Simulation summary

According to RPBE on rescaled PBEsol geometries, the solute Co on the (111) surface of Cu (space group Fm-3m) (unreconstructed, with the B step (close-packed, with a triangular microfacet), on the vicinal (332) surface with terraces 11.7 Å wide, one Co per 7.6 Å of step, with Co attached to the step as an adatom) has a magnetic moment of Co of 1.9 μB.
At the LDA on rescaled PBEsol geometries level, the solute Co on the (0001) surface of Ru (space group P63/mmc) (unreconstructed, with the B step (close-packed, with a triangular microfacet), on the vicinal (01-19) surface with terraces 10.5 Å wide on average, between A and B steps in turn, one Co per 8.1 Å of step, with Co in place of a top-layer Ru atom at the step's foot) shows a magnetic moment of Co of 0.0 μB.